Computed values

We ran PBEsol on r2SCAN geometries on Ru incorporated on the C sublattice in cubic niobium carbide NbC (Fm-3m, #225) (remark: not checked against measurements; the ideal crystal is unstable in this method) and found that its Ru impurity formation energy, referenced to bulk Ru and diamond is 4.95 eV.

When Cu interstitial at the As-core Lomer dislocation in cubic gallium arsenide GaAs (F-43m, #216) (Burgers vector 1/2⟨110⟩, line along ⟨110⟩, glide plane (001), core structure: 5/7 ring, one defect per 16.0 Å of line) is calculated with HSE06 on r2SCAN geometries (remark: the same calculation in r2SCAN missed its lab check in Si; includes the potential of a charged line, which depends on the cell; the crystal between the cell's cores is strongly sheared), the defect–dislocation binding energy at EF = EV + 0.28 eV, positive for attraction is 0.10 eV and the defect–dislocation binding energy at EF = EV + 0.69 eV, positive for attraction is 0.34 eV.

We ran ωB97M-V//ωB97X-D3(BJ) on gaseous Hnacnac (name: N,N'-dimethyl-2,4-pentanediimine (enamine)) and found that its C 2p contribution to the orbital from which the electron is removed in vertical ionisation is 48 %, its N 2p contribution to the orbital from which the electron is removed in vertical ionisation is 44 %, its H 1s contribution to the orbital from which the electron is removed in vertical ionisation is 6 % and its √⟨r²⟩ of the orbital emptied upon vertical ionization is 1.9 Å.

We ran r2SCAN+rVV10 on the etch step (*Ge)(*GeF)(*Si)SiF + HF(g) → (*Ge)(*Si)SiF2 + *GeHF (HF breaking the Si-Ge dimer bond) on Si0.5Ge0.5(100)-2×1 capped with one F per dimer atom (at a site where one Si atom starts bonded to F at 1.59, Si at 2.36, Ge at 2.39, Ge at 2.47 Å, 1.22 nm² cell) (remark: one random arrangement of the alloy) and found that its length of the Si–F bond formed in the reaction, in the product geometry is 1.60 Å and its length of the Ge–H bond formed in the reaction, in the product geometry is 1.52 Å.

When the transition state of the gas-phase reaction Al(CH3CH(CH3)O)(CH3)2 + Si(OH)3(Si(OH)3) → Al(Si(OH)3)(CH3)2 + Si(OH)3(OCH(CH3)2) (singlet path, step 2 of 2; second reactant: a molecular model of an oxygen vacancy, which is an Si-Si bond; surface modeled: silica) is calculated with ωB97X-D3(BJ) (remark: another of the model's groups binds in the highest saddle, which may lie too low), the Al–O distance (bond broken in the reaction) is 2.01 Å, the MBO(Al–O) for the bond broken during the reaction is 0.39, the d(Si–Si) of the breaking bond is 3.48 Å, the Mayer bond order of the breaking Si–Si bond is 0.10, the aluminum–silicon distance for the bond that the reaction forms is 2.63 Å and the MBO of the Al–Si bond that forms in the reaction is 0.48.

When ethylenediamine-assisted hydrolysis of the Si–O bond in Si(OSiH3)(OH)2-OSiH3 (SiO2 cluster model) in aqueous solution (3 further explicit waters, etchant at 1 mol/L, associative path) is calculated with ωB97M-V/C-PCM//B3LYP-D4 (remark: this method missed its lab check; the change with temperature is unreliable), the log10 of the Eyring rate constant per bond (s⁻¹) at 80 °C and 1 M etchant is 3.0.

When an In atom (neighbours O at 2.06, 2.12, 2.13, 2.17 and 2.51 Å; nearest metal In at 3.12 Å; 2.24 Å from the defect) at an O vacancy (charge +2; the missing O was bonded to 4 In; nearest metals In at 2.2 Å, In at 2.5 Å, In at 2.6 Å, In at 2.6 Å and In at 3.7 Å) in amorphous indium gallium zinc oxide with an atomic ratio of In:Ga:Zn = 10:1:1 is calculated with r2SCAN (remark: such values missed their lab check, which had only other elements; a learned potential made the glass), the quadrupole coupling constant C_Q of ¹¹⁵In is 199 MHz and the quadrupole asymmetry parameter η is 0.49.

We ran optB88-vdW//rev-vdW-DF2 on surface-bound cyclo-CH2CH2CH2CHCH on Si-terminated, (210)-oriented HfSi (unit cell with b < c < a) (remark: the same calculation in rev-vdW-DF2 missed its lab check on binding energies) and found that its harmonic-oscillator adsorption free energy at 10 Pa, 200 °C is 0.26 eV, its harmonic-oscillator adsorption free energy at 10 Pa, 300 °C is 0.51 eV and its harmonic-oscillator adsorption free energy at 10 Pa, 400 °C is 0.76 eV.

When the gas-phase reaction Ru(chd)(CO)2 + Si(NH2)4 → RuH(NHSi(NH2)3)(chd)(CO)2 (second reactant: a molecular model of an amino group; surface modeled: silicon nitride; chd: 1,3-cyclohexadiene) is calculated with transition-state theory with Eckart tunneling on PBE0-D3(BJ)//ωB97X-D3(BJ) (remark: not checked against measurements), the log10 k_HPL at 100 °C (k in cm³/molecule/s) is -27.1, the log10 k_HPL at 200 °C (k in cm³/molecule/s) is -24.7, the log10 k_HPL at 300 °C (k in cm³/molecule/s) is -23.1 and the log10 k_HPL at 400 °C (k in cm³/molecule/s) is -22.0.

When the second intermediate in the aqueous cleavage of the Si-O bond of SiF3-OSi(OH)3 (a cluster model of SiO2) by H3PO4 with H3O⁺ (3 further explicit waters, etchant at 1 mol/L, its parts already together, associative path; at this point: adduct) is calculated with ωB97M-V/SMD//B3LYP-D4, the WBI(Si–O_leaving) is 0.55, the charge of the central Si in Knizia's intrinsic atomic orbital scheme is 1.96 e and the partial charge on the leaving oxygen from intrinsic atomic orbital analysis is -1.02 e.

We ran r2SCAN+rVV10 on La/Cl co-substituted tetragonal ZrO2 of space group P42/nmc, with La on 3.12% of cation sites and Cl on 1.56% of anion sites (stress-free, one quasi-random Zr31LaO63Cl cell) (remark: the tetragonal cell is distorted, and is tetragonal only on average) and found that its La effective coordination number is 7.8, its mean bond length of lanthanum atoms is 2.413 Å, its Zr effective coordination number is 6.3, its mean bond length of zirconium atoms is 2.144 Å, its O effective coordination number is 3.2 and its mean bond length of oxygen atoms is 2.149 Å.

When a dangling bond on an N atom bonded to three Ga, near SiO2/polar-GaN interfaces (0.8 Å into the GaN from interface 2, the N face, (000-1), of GaN against SiO2, total charge 0, reaction: N• + H2 → N-H + H) is calculated with r2SCAN + harmonic transition-state theory (remark: one path at one site in one model; only H's modes are counted; no tunnelling; not checked against measurements), the reverse H/D kinetic isotope effect at 125 °C is 1.6 and the reverse H/D kinetic isotope effect at 400 °C is 1.5.

We ran rev-vdW-DF2 on the decomposition of surface-bound Zn(N(CH3)2) to an adsorbed zinc atom and adsorbed N(CH3)2 on the molybdenum (110) surface (remark: the saddle has no imaginary mode on a rigid slab; the barrier may be too low, as DFT didn't follow the whole path) and found that its Zn-N bond length in the transition state (breaking bond) is 2.63 Å, its q_ads(TS), net Bader charge is -0.42 e and its zero-point energy correction to the forward activation energy is -0.02 eV.

When NH* + * → H* + N* on Si-terminated tetragonal WSi2(112), with * a surface site is calculated with rev-vdW-DF2 (remark: not checked against measurements), the ΔE of reaction with adsorbates at infinite separation is -0.13 eV.

When an isolated neutral In–Re atom pair (lowest electronic state found) is calculated with scalar-relativistic r2SCAN, the E(HOMO) at a distance of 1.5 Å is -4.34 eV, the E(HOMO) at a distance of 1.6 Å is -4.37 eV, the E(HOMO) at a distance of 1.8 Å is -4.52 eV, the E(HOMO) at a distance of 2 Å is -4.62 eV, the E(HOMO) at a distance of 2.2 Å is -4.27 eV and the E(HOMO) at a distance of 2.4 Å is -4.34 eV.

When B incorporated on the Ga sublattice complexed with B incorporated on the Ga sublattice in gallium nitride GaN (in its lowest form at each charge) is calculated with HSE06 (remark: not checked against measurements), the Ω_rel for q = +1 with EF at the valence-band maximum is -19.0 Å^3, the defect relaxation volume in charge state +1 at EF = E_CBM is -12.9 Å^3, the formation energy shift per percent of tensile biaxial (001) strain, q = +1, at EF = EV is 279 meV/%, the strain derivative of the defect formation energy for uniaxial stress along [100] (tensile strain positive), charge state +1, EF at the VBM, minimum over defect orientations is 30 meV/% and the formation energy change per unit tensile strain under [100] uniaxial stress, highest value over orientations, q = +1, EF at the valence band maximum is 168 meV/%.

We ran r2SCAN-D4/SMD//B3LYP-D4 on aqueous-phase Si–C scission by F⁻ in the Si(OH)3-CH2SiH3 cluster model of SiC or SiCO (3 further explicit waters, etchant at 1 mol/L, associative path) (remark: this method missed its lab check) and found that its ΔG of the reactant complex vs. separated reactants (25 °C) is 3.7 kJ mol⁻¹, its free energy of the adduct intermediate relative to the isolated reactants at 25 °C is 39.3 kJ mol⁻¹, its Gibbs free energy of TS2 (Si–C bond cleavage with H transfer) relative to the separated reactants at 25 °C is 125.7 kJ mol⁻¹ and its product-complex free energy at 25 °C, referenced to the free reactants is -62.3 kJ mol⁻¹.

We ran PBE0-D3(BJ)//ωB97X-D3(BJ) on the gas-phase dissociation InMe(OtBu) → InMe + OtBu (remark: not checked against measurements) and found that its bond strength (BDE, 0 K) is 1.89 eV.

When the reaction Co(CO)2* → Co(CO)* + CO* on Co/Si-terminated CoSi(100) precovered with 8.5 SiCl per nm² (1.17 nm² cell) is calculated with rev-vdW-DF2 (remark: this method missed its lab check on clean surfaces' barriers; the layer rearranges into a higher form than its reference, and a lower one may exist; the search may have missed a lower arrangement of the layer; only an estimate, as no saddle converged; the clean surface's value is doubtful), the ΔETS relative to the clean surface (gas-phase reference for both) is 0.96 eV.

We ran r2SCAN on Gd,Sc-codoped polar orthorhombic (Pca2_1) Hf0.5Zr0.5O2 with Gd on 6.25% and Sc on 6.25% of the cation sites and compensating vacancies on 3.12% of the O sites (stress-free, one quasi-random Hf14Zr14Gd2Sc2O62 cell, single domain, axis 1 the long one and 3 along the polarization as counted from fluorite) (remark: not checked against measurements; the polar phase is strongly distorted; functionals disagree widely) and found that its piezoelectric coefficient e33 is -0.03 C/m2.

When anatase TiO2 with 2 Ge for Ti in 8 formula units (one quasi-random cell, stress-free, space group C2/m, the ideal anatase cell's axes a ≤ b) is calculated with LDA (remark: the same calculation in PBEsol on the r2SCAN+rVV10 structure missed its lab check), the optical dielectric constant along the a axis is 6.05, the electronic dielectric constant ε∞ along b is 6.01 and the optical permittivity ε∞ along c is 5.79.

When aqueous-phase acidic Si–Br hydrolysis with H3O⁺ in a SiH(SiH3)2–Br cluster representing silicon after halogen etching (3 further explicit waters, etchant at 1 mol/L, associative path) is calculated with LC-ωPBE-D3(BJ)/SMD//B3LYP-D4 (remark: this method missed its lab check; probably too high, as the hydronium must stay beside the bond), the ΔG of the reactant complex vs. separated reactants (25 °C) is 35.7 kJ mol⁻¹, the free energy of the adduct intermediate relative to the isolated reactants at 25 °C is 55.7 kJ mol⁻¹, the ΔG(TS2, Si–Br cleavage + H transfer) vs. separated reactants at 25 °C is 59.2 kJ mol⁻¹ and the product-complex free energy at 25 °C, referenced to the free reactants is 55.9 kJ mol⁻¹.

We ran r2SCAN with semicore states on a Zn atom (bonded to 4 O at 1.91 to 2.03 Å) in amorphous indium gallium zinc oxide with an atomic ratio of In:Ga:Zn = 2:2:1 (defect-free, quenched sample 4) (remark: such values missed their lab check; a learned potential made the glass) and found that its ⁶⁷Zn C_Q is -21.6 MHz.

When Pt incorporated on the Ti sublattice in orthorhombic titanium silicide TiSi2 (Fddd, #70) is calculated with r2SCAN, the net Bader charge of platinum is -1.20 e, the atomic magnetic moment of platinum is 0.0 μ_B, the relaxation volume is -1.5 Å^3, the minimum Pt-Si distance is 2.57 Å and the minimum Pt-Ti distance is 3.20 Å.